cubic double perovskite MnSr2TeO6
functional: HSE12
remark: not the ground state
calculated band gap: 2.91 eV

Ru4Ca2Sr2SiGe3 in I4mm, tetragonal, (001) in-plane biaxial strain of +1.6%
functional: MACE-MPA-0 (machine-learned potential)
volume: 22.4 Å³/atom

ZnCd2SeTe2 in I-4m2, tetragonal
functional: DFT-HSE06
remark: without LO-TO splitting
highest zone-center phonon frequency: 186 cm-1

AgLaZnCa in P4mm, tetragonal
functional: DFT-HSE06
volume: 27.0 Å³/atom

Zn3Sc6CdMg2 in Cmmm, orthorhombic
functional: DFT-r2SCAN
lattice constant a: 4.805 Å
lattice constant b: 14.41 Å
lattice constant c: 7.120 Å
density: 4.224 g/cm³
mean distance to the nearest neighbour: 2.933 Å

ordered CdS0.5Te0.5 in P-4m2, tetragonal, uniaxial strain ε = +1.2% along [100]
functional: PET-MAD-S 1.6 (machine-learned potential)
volume: 30.1 Å³/atom

Sn7Ge4Si in P3m1, trigonal
functional: r2SCAN+rVV10
density of states within about 0.4 eV of the Fermi level: 0.097 states/eV per atom

Cu3InY2 in P4mm, tetragonal, same cell size and shape as Y2AgCu3
functional: DFT-r2SCAN
density of states within about 0.2 eV of the Fermi level: 0.461 states/eV per atom
Drude plasma energy (mean over directions): 3.989 eV
Drude plasma energy (in the basal plane): 4.346 eV
Drude plasma energy (along c): 3.155 eV
resistivity times mean free path, ρλ (mean over directions): 15.88 10⁻¹⁶ Ω m²
resistivity times mean free path, ρλ (in the basal plane): 13.46 10⁻¹⁶ Ω m²